Computed values

Within r²SCAN, Si substituting for Al at the coincidence interface of RhAl(110) with O-terminated α-quartz SiO2(0001) (most stable site, one solute atom per 1.25 nm², matched at 10:6 surface cells, rotated by 0°, SiO2 strained by 0.9% and -1.1%) (remark: an idealized interface, with no sites tried inside the SiO2; the partner has distorted) is found to have a shortest Si-O distance from the solute of 1.69 Å, a Bader charge of the Si solute of 1.29 e and a Voronoi volume of the Si solute of 12.4 Å³.